Calculated properties

PET-OMAD-S (machine-learned potential) predicts that LuHgSn [F-43m] (remark: without LO-TO splitting) has a highest Γ-point phonon frequency of 124 1/cm.